crystal & space group & case & functional & remark & net magnetic moment μ [μ_B/atom] \\
\hline
Cr1 I6 Li1 Rb2 & P$\bar{3}$m1, #164 & - & AM05+U+SOC & - & 0.30 \\
Co1 Ni3 Si4 Y2 & P$\bar{4}$m2, #115 & biaxially strained by +1.5% in the (100) plane & MS-PBEl & - & 0.07 \\
Hf5Co4Ge & P4/mmm & - & GGA-PBEsol & doubtful & 0.15 \\
O7 P1 V3 & R3m, #160 & parallel spin alignment & PBE0 & - & 0.55 \\
Se3 V2 & P$\bar{3}$1c, #163 & same cell size and shape as Cr$_2$Se$_3$ & vdW-DF & - & 0.80 \\
Mo1 Nb1 O8 Ti2 & C222, #21 & -4.5% biaxial strain parallel to (001), zero out-of-plane strain & GGA-PBEsol & - & 0.14 \\
Co3 Fe2 Ni4 & C2/m, #12 & - & HSE & - & 1.62 \\
Co2 Mn1 Ni1 & I$\bar{4}$m2, #119 & - & DFT-LDA & - & 0.76 \\
calcite-type FeBO$_3$ & - & +2% [0001] uniaxial strain & r²SCAN & - & 0.00 \\
Ti2ScN & P63/mmc & on the lattice of Zr2ScN & rMS-RPBEl & - & 0.40 \\
Co4 Mo1 Ti3 & R$\bar{3}$m, #166 & - & r²SCAN & - & 0.70 \\
F4 Mn1 Na2 & Fmmm, #69 & - & PBEsol+U & - & 0.00 \\